{"compound": "RbNa2ScF6", "space_group": "Pc", "method": "r²SCAN", "formation energy from the elements [eV/atom]": -3.52}
{"compound": "K2TaO3F", "space_group": "I4mm", "method": "r²SCAN+rVV10", "computed direct band gap [eV]": 3.72}
{"compound": "KAgAuP3", "space_group": "Cc", "method": "HSE", "computed direct band gap [eV]": 1.52}
{"compound": "ScIn", "space_group": "Pm-3m", "method": "r²SCAN", "shear modulus G [GPa]": 23, "Young's modulus [GPa]": 63}
{"compound": "ZnCoS2", "space_group": "P3m1", "method": "r²SCAN+rVV10", "maximum local magnetic moment [Bohr magnetons]": 2.27, "spontaneous magnetization [T]": 0.00, "magnetic energy difference ΔE = E_other − EFM (lowest-energy other order) [meV per magnetic atom]": -127}
{"compound": "MoGeSb", "space_group": "Pmmn", "method": "r²SCAN", "bulk elastic modulus [GPa]": 137}
{"compound": "PbCd(CN2)2", "space_group": "I-42d", "method": "r²SCAN+rVV10", "density [g/cm^3]": 5.53, "cohesive energy [eV/atom]": 4.81}
{"compound": "FeV2Se4", "space_group": "I41md", "system": "transition: Curie", "method": "PBE linear response", "Weiss temperature from linear-response exchange parameters [K]": -379, "energy width of the spin-wave dispersion from a linear-response (LR) calculation [meV]": 147}
{"compound": "SrIr4B4", "space_group": "P42/n", "method": "r²SCAN", "density [g/cm^3]": 12.75, "decomposition energy ΔEd (compound minus competing phases) [meV atom⁻¹]": -10, "cohesive energy [eV/atom]": 6.65, "D(EF) [per eV per atom]": 0.51}
{"compound": "B2P3", "space_group": "Pm", "method": "r²SCAN+rVV10", "exfoliation energy [meV/Å^2]": 27.0}
{"compound": "In2Th3I14", "space_group": "C2", "method": "r²SCAN+rVV10", "magnetic moment per atom [μ_B/atom]": 0.00}
{"compound": "CsScHfO4", "space_group": "P-1", "system": "gap: HSE06, wavelength: 589, thickness: 500", "method": "r²SCAN with independent particles and HSE06's gap", "high-frequency dielectric constant ε∞ in the independent-particle approximation": 3.31}
{"compound": "PrAu5Zn", "space_group": "I-4m2", "method": "r²SCAN", "density [g/cm^3]": 14.60, "D(EF) [per eV per atom]": 0.35}
{"compound": "Ba2Bi2O2Te3", "space_group": "C2/m", "method": "r²SCAN+rVV10", "bulk elastic modulus [GPa]": 37}
{"compound": "PbMgO3", "space_group": "R3c", "method": "r²SCAN", "mean atomic volume [A^3/atom]": 12.1}
{"compound": "TaCoB", "space_group": "P-62m", "system": "no spin", "method": "GGA-PBE", "mean atomic volume [A^3/atom]": 10.9}
{"compound": "CsMoBr3", "space_group": "C2/c", "method": "r²SCAN+U+rVV10", "maximum local magnetic moment [Bohr magnetons]": 2.94, "spontaneous magnetization [T]": 0.00, "magnetic energy difference ΔE = E_other − EFM (lowest-energy other order) [meV per magnetic atom]": -76}
{"compound": "TlI", "space_group": "Fm-3m", "method": "r²SCAN+rVV10", "bulk elastic modulus [GPa]": 19, "measured": "TlI (Cmcm): bulk modulus 17.1 GPa"}
{"compound": "TlYSe2", "space_group": "R-3m", "method": "r²SCANh", "computed direct band gap [eV]": 2.89, "density [g/cm^3]": 6.44, "decomposition energy ΔEd (compound minus competing phases) [meV atom⁻¹]": -47, "measured": "TlYSe2 (monoclinic): density 6.34 g/cm³ (X-ray)"}
{"compound": "Sr7P2N8", "space_group": "Cmce", "method": "r²SCAN", "density [g/cm^3]": 4.44, "decomposition energy ΔEd (compound minus competing phases) [meV atom⁻¹]": 107, "cohesive energy [eV/atom]": 4.33, "D(EF) [per eV per atom]": 0.15}
{"compound": "PtAs2O6", "space_group": "P-31m", "method": "r²SCAN", "magnetic moment per atom [μ_B/atom]": 0.00}
{"compound": "SrFe2O4", "space_group": "Cc", "method": "r²SCAN", "density [g/cm^3]": 4.26, "cohesive energy [eV/atom]": 5.36}
{"compound": "Ca2Bi", "space_group": "I4/mmm", "method": "r²SCAN+rVV10", "magnetic moment per atom [μ_B/atom]": 0.00}
{"compound": "NaCrCl3", "space_group": "C2/c", "method": "r²SCAN+U", "formation energy from the elements [eV/atom]": -1.60}
{"compound": "antifluorite Na2S", "space_group": "Fm-3m", "method": "HSE", "computed direct band gap [eV]": 3.53}
{"compound": "ZnCrS2", "space_group": "Pm", "method": "r²SCAN", "formation energy from the elements [eV/atom]": -0.80}
{"compound": "BiSnI2", "space_group": "R-3m", "method": "r²SCAN with spin-orbit coupling", "r2SCAN+SOC band gap [eV]": 0.00}
{"compound": "Hf2S", "space_group": "P63/mmc", "method": "HSE06+D3", "density [g/cm^3]": 11.75, "decomposition energy ΔEd (compound minus competing phases) [meV atom⁻¹]": 137, "measured": "density 11 g/cm³ (x-ray)"}
{"compound": "ordered Rb0.2Li0.8F", "space_group": "Cmmm", "method": "r²SCAN0", "magnetic moment per atom [μ_B/atom]": 0.00}
{"compound": "ZrFe2Ir5", "space_group": "I4/mmm", "method": "GGA-PBE", "density [g/cm^3]": 16.65, "decomposition energy ΔEd (compound minus competing phases) [meV atom⁻¹]": 38, "cohesive energy [eV/atom]": 6.97, "D(EF) [per eV per atom]": 0.55}
{"compound": "V2Pt", "space_group": "P4/nmm", "method": "GGA-PBE", "mean atomic volume [A^3/atom]": 15.0}
{"compound": "Ba9Dy4Ga2O18", "space_group": "Fmmm", "method": "HSE", "mean atomic volume [A^3/atom]": 17.4}